[r2SCAN] Cu3MoO3 (Pmma): net magnetic moment μ = 0.00 μB/atom
[an optimally tuned hybrid] CaF2 (P4/nmm): calculated band gap E_g = 12.07 eV; vs measured: CaF2 (Fm-3m): band gap 12.1 eV (bulk)